1. cubic BN, C_N–V_N complex, charge +1, spin 1/2, about Cs symmetry, nucleus: B with 3 N at 1.57 Å and 1 C at 1.62 Å, 5.28 Å from the atom with the most spin: r²SCAN on HSE06 geometries (remark: in a test radical the isotropic part was over 25% off the all-electron value) isotropic ¹¹B hyperfine coupling a 13.1 MHz, axial ¹¹B hyperfine coupling b (A∥ = a + 2b) 2.02 MHz
2. 4H-SiC (P63mc, No. 186), B_C–Sc_Si complex, 4H polytype, charge -1, spin 1/2, on the hexagonal site of C and the quasi-cubic site of Si, about Cs symmetry, nucleus: B with 3 Si at 1.90 to 1.91 Å and 1 Sc at 2.15 Å, part of the defect and with the most spin: PBEsol on HSE06 geometries isotropic ¹¹B hyperfine coupling a 34.4 MHz, axial ¹¹B hyperfine coupling b (A∥ = a + 2b) 32.6 MHz, quadrupole coupling eQVzz/h of ¹¹B 1.92 MHz, net spin on the atom (in its Voronoi cell) 0.491 electrons